| Crystal | Symmetry | System | Functional | Result |
|---|---|---|---|---|
| lanthanum hafnium nitride (La₃HfN₂) | I4/mmm | - | r²SCAN | density 7.772 g/cm³; mean distance to the nearest neighbour 2.378 Å; lattice constant a 5.340 Å; lattice constant c 9.338 Å; mean distance from the Hf site to its 22 nearest neighbours 3.826 Å |
| lithium manganese bismuth oxide (LiMnBiO) | Pmma | - | r²SCAN | density 6.763 g/cm³; mean distance to the nearest neighbour 2.150 Å; lattice constant a 6.152 Å; lattice constant b 3.324 Å; lattice constant c 6.888 Å; mean distance from the Bi site to its 15 nearest neighbours 3.252 Å |
| Fe2CoGe | F-43m | +1% biaxial strain in the (110) plane | GGA-PBEsol | density 8.935 g/cm³; mean distance to the nearest neighbour 2.434 Å; shortest distance from Co to its first shell of neighbours 2.433 Å; longest distance from Co to its first shell of neighbours 2.465 Å; strain normal to the (110) plane -0.794 % |
| gold barium bismuth antimonide (Au₈Ba₂Bi₃Sb) | Pm | - | GGA-PBEsol | density 12.63 g/cm³; mean distance to the nearest neighbour 2.919 Å; lattice constant a 8.392 Å; lattice constant b 4.854 Å; lattice constant c 9.253 Å; β of the conventional cell 115.0 ° |